r²SCAN run on a-InGaZnO4 obtained at a quenching rate of 270 K ps⁻¹, Ga atom (neighbours O at 1.80, 1.84 and 1.85 Å; nearest metal Zn at 2.88 Å; 1.98 Å from the defect) with the most spin in its sphere at an O vacancy (charge +1; the missing O was bonded to 2 Ga and 1 Zn; nearest metals Ga at 1.8 Å, Ga at 2.0 Å, Zn at 2.5 Å, Zn at 3.1 Å and In at 3.3 Å) (remark: a learned potential made the glass; this form is never the stable one in HSE06) finished: net s spin on the atom (in its PAW sphere) = 0.048 electrons, net p spin on the atom (in its PAW sphere) = 0.066 electrons, net d spin on the atom (in its PAW sphere) = 0.006 electrons